First-principles data

compound, space group, case, functional, remark, result
4H-SiC, P63mc, "Sc on Si's site next to interstitial F, 4H polytype, charge -1, spin 1/2, on the quasi-cubic site of Si, about C1 symmetry, nucleus: F with 3 Si at 1.88 to 2.14 Å and 1 Sc at 2.11 Å, part of the defect, 2.21 Å from the atom with the most spin", r2SCAN on HSE06 geometries, this charge is never the stable one, net spin on the atom (in its Voronoi cell) 0.022 electrons
β-Si3N4, -, "vanadium-on-Si substitution, charge -2, spin 3/2, about Cs symmetry, nucleus: V with 4 N at 1.98 to 2.00 Å, part of the defect and with the most spin", DD-PBE0 on HSE06 geometries, -, net spin on the atom (in its Voronoi cell) 2.497 electrons
C, Fd-3m, "Be on C's site next to Be on C's site, charge +1, spin 1/2, about Cs symmetry, nucleus: C with 3 C at 1.50 to 1.53 Å and 1 Be at 1.86 Å, 2.71 Å from the atom with the most spin, mean of 2 alike", r2SCAN on HSE06 geometries, -, net spin on the atom (in its Voronoi cell) 0.097 electrons
wurtzite GaN, P63mc, "B on Ga's site next to Fe on Ga's site, charge 0, spin 5/2, about C1 symmetry, nucleus: Fe with 4 N at 1.95 to 2.02 Å, part of the defect and with the most spin", PBEsol on HSE06 geometries, -, net spin on the atom (in its Voronoi cell) 3.832 electrons
HfZrO4, Pc, "Mn_Hf center, polar orthorhombic phase, Hf and Zr in alternate (001) planes, charge +1, spin 2, about C1 symmetry, nucleus: Zr with 7 O at 2.02 to 2.33 Å, 3.28 Å from the atom with the most spin", HSE06 hybrid DFT, a state with opposed spins is lower; the ground state is unsure, net spin on the atom (in its Voronoi cell) 0.004 electrons; net s spin on the atom (in its PAW sphere) 0.002 electrons; net p spin on the atom (in its PAW sphere) 0.001 electrons; net d spin on the atom (in its PAW sphere) 0.002 electrons
monoclinic ZrO2, P21/c, "Mo_Zr center, charge +1, spin 1/2, about C1 symmetry, nucleus: Mo with 7 O at 1.88 to 2.31 Å, part of the defect and with the most spin", DD-PBE0 on HSE06 geometries, -, net spin on the atom (in its Voronoi cell) 0.815 electrons
wurtzite AlN, -, "Zr_Al center, charge 0, spin 1/2, about Cs symmetry, nucleus: Al with 4 N at 1.85 to 1.90 Å, 3.2 Å from the atom with the most spin, mean of 2 alike", HSE06 hybrid DFT, -, net spin on the atom (in its Voronoi cell) 0.007 electrons; net s spin on the atom (in its PAW sphere) 0.002 electrons; net p spin on the atom (in its PAW sphere) 0.003 electrons
A-La2O3, -, "Zn_La center, charge +2, spin 3/2, about C3v symmetry, nucleus: La with 7 O at 2.34 to 2.76 Å, 2.75 Å from the atom with the most spin, mean of 3 alike", HSE06 hybrid DFT, "a lower, rearranged state exists; the ground state is unsure", net spin on the atom (in its Voronoi cell) -0.010 electrons; net p spin on the atom (in its PAW sphere) -0.002 electrons; net d spin on the atom (in its PAW sphere) -0.004 electrons; net f spin on the atom (in its PAW sphere) -0.001 electrons
monoclinic HfO2, P21/c, "F on O's site next to Lu on Hf's site, charge -1, spin 1/2, on the O site with 3 Hf at a mean 2.08 Å, about C1 symmetry, nucleus: Hf with 7 O at 2.07 to 2.25 Å, 3.2 Å from the atom with the most spin", r2SCAN on HSE06 geometries, -, net spin on the atom (in its Voronoi cell) 0.157 electrons
ZrSiO4, I41/amd, "Al on Si's site next to interstitial H, charge +1, spin 1/2, about C1 symmetry, nucleus: Si with 4 O at 1.62 to 1.63 Å, 3.44 Å from the atom with the most spin", HSE06 hybrid DFT, -, net spin on the atom (in its Voronoi cell) -0.001 electrons; net p spin on the atom (in its PAW sphere) -0.001 electrons
diamond cubic Si, Fd-3m, "Se_Si-H_i pair, charge 0, spin 1/2, about C3v symmetry, nucleus: Si with 4 Si at 2.35 to 2.36 Å, 5.84 Å from the atom with the most spin, mean of 3 alike", r2SCAN on HSE06 geometries, the cell is far too small for this state, net spin on the atom (in its Voronoi cell) 0.005 electrons
cubic In2O3, -, "Au_In center, charge +1, spin 1/2, on the In site with 6 O at a mean 2.18 Å, about Ci symmetry, nucleus: In with 6 O at 2.13 to 2.23 Å, 3.87 Å from the atom with the most spin, mean of 2 alike", r2SCAN on HSE06 geometries, this charge is never the stable one, net spin on the atom (in its Voronoi cell) 0.002 electrons
zinc-blende GaAs, F-43m, "Si_As-Si_As pair, charge -1, spin 1/2, about C2v symmetry, nucleus: Ga with 1 Si at 2.41 Å and 3 As at 2.46 to 2.49 Å, 2.41 Å from the atom with the most spin, mean of 2 alike", DD-PBE0 on HSE06 geometries, probably depends on the cell's size, net spin on the atom (in its Voronoi cell) 0.035 electrons
Ge-I, -, "Fe_Ge center, at the measured lattice, charge -2, spin 2, about D2d symmetry, nucleus: Ge with 4 Ge at 2.45 Å, 7.99 Å from the atom with the most spin, mean of 8 alike", PBEsol on HSE06 geometries, another electronic state than HSE06's, net spin on the atom (in its Voronoi cell) 0.008 electrons
zinc-blende GaP, F-43m, "vacancy of P next to interstitial H, charge +1, spin 1/2, about Cs symmetry, nucleus: Ga with 4 P at 2.36 to 2.38 Å, 3.87 Å from the atom with the most spin, mean of 2 alike", HSE06 hybrid DFT, this charge is never the stable one, net spin on the atom (in its Voronoi cell) 0.015 electrons; net s spin on the atom (in its PAW sphere) 0.005 electrons; net p spin on the atom (in its PAW sphere) 0.007 electrons; net d spin on the atom (in its PAW sphere) 0.002 electrons
tetragonal rutile SnO2, -, "Ir_Sn center, charge +2, spin 1/2, about D2h symmetry, nucleus: Sn with 6 O at 2.04 to 2.24 Å, 3.77 Å from the atom with the most spin, mean of 4 alike", HSE06 hybrid DFT, -, net spin on the atom (in its Voronoi cell) 0.002 electrons; net p spin on the atom (in its PAW sphere) 0.001 electrons; net d spin on the atom (in its PAW sphere) 0.002 electrons
alpha-quartz SiO2, P3221, "C on O's site next to interstitial Na, charge 0, spin 1/2, about C1 symmetry, nucleus: Si with 3 O at 1.61 to 1.62 Å and 1 C at 1.82 Å, 1.82 Å from the atom with the most spin", DD-PBE0 on HSE06 geometries, -, net spin on the atom (in its Voronoi cell) 0.013 electrons
beta-Ga2O3, C2/m, "Rh_Ga center, charge +1, spin 1/2, on the Ga site with 6 O at a mean 2.00 Å, about Cs symmetry, nucleus: Ga with 4 O at 1.82 to 1.88 Å, 3.36 Å from the atom with the most spin, mean of 2 alike", DD-PBE0 on HSE06 geometries, -, net spin on the atom (in its Voronoi cell) -0.001 electrons
HfSiO4, I41/amd, "Al_Si-Ti_Hf pair, charge +2, spin 3/2, about C1 symmetry, nucleus: Ti with 7 O at 1.93 to 2.30 Å, part of the defect, 4.64 Å from the atom with the most spin", PBEsol on HSE06 geometries, -, net spin on the atom (in its Voronoi cell) -0.032 electrons
zinc-blende SiGe, -, "Sn_Ge-V_Si pair, an ordered alloy, charge 0, spin 1, about C3v symmetry, nucleus: Ge with 3 Si at 2.40 to 2.45 Å, with the most spin, mean of 3 alike", PBEsol on HSE06 geometries, the ground state is unsure; probably depends on the cell's size, net spin on the atom (in its Voronoi cell) 0.177 electrons
bixbyite Y2O3, -, "Zr_Y-V_Y pair, charge -1, spin 1/2, on the Y site with 6 O at a mean 2.28 Å and the Y site with 6 O at a mean 2.28 Å, about C1 symmetry, nucleus: Y with 6 O at 2.11 to 2.40 Å, 2.4 Å from the atom with the most spin", r2SCAN on HSE06 geometries, this charge is never the stable one, net spin on the atom (in its Voronoi cell) -0.007 electrons